Calculations on a P_Si substituent at a Si dangling-bond site with three N back-bonds near the Si₃N₄/polar-Al₀.₂₅Ga₀.₇₅N interfaces (interface 2 between Al₀.₂₅Ga₀.₇₅N (N face, (000-1)) and amorphous Si₃N₄, 5.1 Å into the Si₃N₄) with r2SCAN meta-GGA (remark: one site in one model; shallow levels aren't counted; the defect moves or rebonds away from this site) yield a stable charge with the Fermi level at the VBM of Al0.25Ga0.75N of 2 e and a stable charge with the Fermi level at the CBM of Al0.25Ga0.75N of -1 e.